First-principles data

Compound, Symmetry, Method, Result
ScLaSi3, #63, r²SCAN, mean Bader basin volume (La) 21.5 Å³; mean Bader basin volume (Sc) 12.6 Å³; mean Bader basin volume (Si) 22.4 Å³
AlHf4Si, #97, r²SCAN, mean Bader basin volume (Hf) 18.5 Å³; mean Bader basin volume (Al) 17.8 Å³; mean Bader basin volume (Si) 24.3 Å³
CrAg2BaS4, #23, r²SCAN, mean Bader basin volume (Ag) 21.1 Å³; mean Bader basin volume (Ba) 26.5 Å³; mean Bader basin volume (Cr) 10.5 Å³; mean Bader basin volume (S) 27.1 Å³
Zn12Ag3Hf, #123, r²SCAN, mean Bader basin volume (Hf) 15.0 Å³; mean Bader basin volume (Ag) 17.8 Å³; mean Bader basin volume (Zn) 14.5 Å³
V5GeSi2, #140, r²SCAN, mean Bader basin volume (V) 11.1 Å³; mean Bader basin volume (Ge) 18.6 Å³; mean Bader basin volume (Si) 15.9 Å³
Ca5Ag2N2, C2/m, r²SCAN+rVV10, mean Bader basin volume (Ca) 17.4 Å³; mean Bader basin volume (Ag) 43.1 Å³; mean Bader basin volume (N) 25.2 Å³
CuRu5Si4, #123, r²SCAN, mean Bader basin volume (Ru) 15.3 Å³; mean Bader basin volume (Cu) 11.0 Å³; mean Bader basin volume (Si) 9.3 Å³
CePN3, #63, r²SCAN, mean Bader basin volume (Ce) 16.2 Å³; mean Bader basin volume (P) 3.6 Å³; mean Bader basin volume (N) 15.4 Å³
NaGeAs3, #11, r²SCAN+rVV10, mean Bader basin volume (Na) 9.9 Å³; mean Bader basin volume (Ge) 26.2 Å³; mean Bader basin volume (As) 28.2 Å³
cubic Laves phase Ni2Pu, #227, r²SCAN, mean Bader basin volume (Pu) 18.6 Å³; mean Bader basin volume (Ni) 13.0 Å³
Ca3Cu2Si4, C2/m, r²SCAN, mean Bader basin volume (Ca) 14.0 Å³; mean Bader basin volume (Cu) 20.1 Å³; mean Bader basin volume (Si) 24.9 Å³
IrNiMgSc, #216, r²SCAN, mean Bader basin volume (Sc) 9.8 Å³; mean Bader basin volume (Mg) 5.2 Å³; mean Bader basin volume (Ni) 17.7 Å³; mean Bader basin volume (Ir) 28.3 Å³